Task: estimate the LAK result for LiCaSi2 (Pnma).
Answer: D(E) averaged from about 0.4 eV below to about 0.4 eV above E_F 0.262 states/eV per atom

Task: estimate the LDA result for copper substituting for germanium (CuGe) in barium gallium aluminum germanide (Ba2Ga3Al4Ge) (P-4m2, tetragonal) (1 in 4).
Answer: D(E) averaged from about 0.4 eV below to about 0.4 eV above E_F 0.292 states/eV per atom

Q: What does r2SCAN give for Pd substituting for Mg in Mg2VO4 (Fd-3m) (1 in 16) (remark: doubtful: the run may have ended in a false, metastable or unconverged electronic or spin state)?
A: The D(E) averaged from about 0.4 eV below to about 0.4 eV above E_F is 0.241 states/eV per atom.

Q: What does r2SCAN+D3(BJ)-ATM+SOC give for nitrogen substituting for tellurium (NTe) in NaCl-type gallium telluride (1 in 16)?
A: The D(E) averaged from about 0.4 eV below to about 0.4 eV above E_F is 0.367 states/eV per atom.

Q: What does TM give for lead substituting for aluminum (PbAl) in triiron aluminide (Fm-3m, cubic) (12.5% Pb)?
A: The D(E) averaged from about 0.4 eV below to about 0.4 eV above E_F is 0.923 states/eV per atom, the spin polarization around the Fermi energy is -38.36 %, the M_tot per cell is 48.64 μ_B and the largest local magnetic moment (spin contribution) is 2.412 μ_B.

Task: estimate the TM result for gallium substituting for aluminum (GaAl) in ZrIn2Al intermetallic (I4/mmm, tetragonal) (1 in 9).
Answer: D(E) averaged from about 0.4 eV below to about 0.4 eV above E_F 0.345 states/eV per atom

Task: estimate the PBEsol result for Al substituting for Si (site 4 of 5) in Sn3Si5 (P3m1) (5% Al).
Answer: D(E) averaged from about 0.4 eV below to about 0.4 eV above E_F 0.163 states/eV per atom

Task: estimate the rev-vdW-DF2 result for sulfur substituting for phosphorus (SP) (next to 3 B) in InBP2 (R3m, rhombohedral) (6.25% S) (remark: doubtful: the cells may differ in a second way, such as a distortion that only some of them made, so their differences needn't come from the stated change).
Answer: D(E) averaged from about 0.4 eV below to about 0.4 eV above E_F 0.164 states/eV per atom

Q: What does BEEF-vdW give for a neutral iron monovacancy (VFe) in titanium iron silicide (TiFeSi) (P-62m, hexagonal) (27-atom cell) (remark: doubtful)?
A: The D(E) averaged from about 0.4 eV below to about 0.4 eV above E_F is 0.652 states/eV per atom, the spin polarization around the Fermi energy is 14.66 %, the M_tot per cell is 4.927 μ_B and the largest local magnetic moment (spin contribution) is 1.383 μ_B.

Q: What does r2SCAN give for A15 V3Co?
A: The D(E) averaged from about 0.4 eV below to about 0.4 eV above E_F is 0.934 states/eV per atom.

Task: estimate the PBEsol result for copper bismuth oxide (CuBiO3) (Pnma, orthorhombic).
Answer: D(E) averaged from about 0.4 eV below to about 0.4 eV above E_F 0.446 states/eV per atom, modulus of rigidity (Hill average) 36.92 GPa, isotropic Young's modulus in the Voigt–Reuss–Hill (VRH) scheme 97.01 GPa, Poisson's ratio from the Hill-averaged bulk and shear moduli 0.314, longitudinal sound velocity v_l (polycrystalline) 3.951 km s⁻¹ and aggregate shear-wave velocity V_S 2.059 km s⁻¹

Q: What does PBEsol give for LaIr3Rh2 intermetallic (Cmmm, orthorhombic)?
A: The D(E) averaged from about 0.4 eV below to about 0.4 eV above E_F is 1.229 states/eV per atom.

Task: estimate the PBEsol result for Sr4IrPd intermetallic (C2/c, monoclinic).
Answer: D(E) averaged from about 0.4 eV below to about 0.4 eV above E_F 0.492 states/eV per atom, modulus of rigidity (Hill average) 10.04 GPa, isotropic Young's modulus in the Voigt–Reuss–Hill (VRH) scheme 27.12 GPa, Poisson's ratio from the Hill-averaged bulk and shear moduli 0.351, longitudinal sound velocity v_l (polycrystalline) 2.749 km s⁻¹ and aggregate shear-wave velocity V_S 1.319 km s⁻¹

Q: What does HSE06 give for a neutral phosphorus antisite on the nickel site (PNi) in niobium nickel phosphide (Nb4NiP) (P4/mcc, tetragonal) (24-atom cell)?
A: The D(E) averaged from about 0.4 eV below to about 0.4 eV above E_F is 0.575 states/eV per atom.

Q: What does r2SCAN-L give for Ba2Pt6GeAs (R-3m, rhombohedral)?
A: The D(E) averaged from about 0.4 eV below to about 0.4 eV above E_F is 0.384 states/eV per atom.

Task: estimate the BEEF-vdW result for LaPt3Al2 intermetallic (P6/mmm, hexagonal).
Answer: D(E) averaged from about 0.4 eV below to about 0.4 eV above E_F 0.398 states/eV per atom